Formula & System & Method & Remark & Result \\
\hline
elementary step CH$_{2}$CH* → CH$_{2}$C* + H* on the Ni-terminated (100) surface of δ-Ni$_{2}$Si (axes b < a < c) & - & harmonic transition-state theory on r2SCAN+rVV10//rev-vdW-DF2 & the same calculation in rev-vdW-DF2 missed its lab check on barriers & base-10 logarithm of the forward reaction rate constant in s⁻¹ at 200 °C 5.5; base-10 logarithm of the forward reaction rate constant in s⁻¹ at 300 °C 6.9; base-10 logarithm of the forward reaction rate constant in s⁻¹ at 400 °C 7.9; log10 k$_{b}$ (s⁻¹ per site, unit coverages) at 300 °C 7.6 \\
Br adsorbed on clean NiAl(110), coverage 13.0 nm⁻² & 0.92 nm² slab cell & r2SCAN+rVV10 & a rebuilt layer, which a real surface needn't reach & mean Bader charge of added Br bonded to 1 Al -0.76 e; mean Br-Al bond length for added bromine bonded to 1 Al 2.256 Å \\
silicon (001) (clean, 2x1 reconstruction) & band of the P-H stretch of PH2 bonded to Si (2 modes per cell) at the reacting site after the step PH3(g) → PH2* + H* (at the two atoms of one dimer (bare Si and bare C)), 2.4 nm² per periodic cell & r2SCAN+rVV10 & not checked against measurements; this method's intensities are noisy on Si and Ge, and weak ones by twofold or more; the product may have lower forms & IR intensity per cell with the field normal to the surface 2.4 km/mol \\
alpha-alumina & germanium-for-aluminum substitution (Ge$_\text{Al}$), q = -3, with off-site relaxation of the germanium atom & HSE06 & - & length of each of the 3 shortest Ge–O contacts, counting neighbors of Ge and of its unrelaxed position 2.05 Å; longitudinal force constant between Ge and each of the 3 nearest O atoms neighboring it or its starting site 6.4 eV/Å²; distance r(Ge–O) to the 4th–6th closest O (counting the neighbours of Ge and those of its starting position) 2.72 Å; stretching constant k(Ge–O) for the 4th–6th nearest O among atoms neighboring Ge or its starting site 2.2 eV/Å² \\